Calculated properties

Calculations on KNa2PS4 (Pmn21) with r²SCAN+rVV10 yield a density of 2.11 g/cm³ and a cohesive energy of 3.45 eV/atom.

With DFT (r2SCAN), we obtain for As2Ir2Sr (I4/mmm) a density of 10.23 g/cm³, an energy above competing phases of 29 meV/atom, a cohesive energy of 5.05 eV/atom and a states at Fermi level of 0.41 per eV per atom.

Calculations on I2TeZn2 (I-4m2) with r²SCAN+rVV10 yield a density of 5.15 g/cm³, an energy above competing phases of 6 meV/atom and a cohesive energy of 2.37 eV/atom.

Calculations on SbSe2Tl (R3m) with DFT (r2SCAN) yield a density of 6.89 g/cm³ and a cohesive energy of 2.80 eV/atom.

Calculations on KZn2As2 (I4/mmm) with rev-vdW-DF2 yield a density of 4.62 g/cm³ and a states at Fermi level of 0.34 per eV per atom.

Calculations on BeHCO (P-3m1) with optB86b-vdW yield a density of 1.99 g/cm³ and an energy above competing phases of 126 meV/atom.

Experiment gives H2O4PTl (phase not stated) a density of 4.726 g/cm³ (monoclinic). Calculations on H2O4PTl (Pca21) with r²SCAN+rVV10 yield a density of 4.93 g/cm³, an energy above competing phases of -13 meV/atom and a cohesive energy of 4.43 eV/atom.

Calculations on NiPt4InP (P4/mmm) with DFT (r2SCAN) yield a density of 15.43 g/cm³, a cohesive energy of 5.19 eV/atom and a states at Fermi level of 0.175 per eV per atom.